r2SCAN+rVV10 run on C6ON4 (P2_1/c) finished: incompressibility = 9 GPa
DFT-r2SCAN run on Ga16Co47Nb (Fmm2) finished: incompressibility = 181 GPa
DFT-r2SCAN run on Co2TiB4 (Immm) finished: incompressibility = 287 GPa
DFT-r2SCAN run on Ni7O8 (Fm-3m) finished: incompressibility = 194 GPa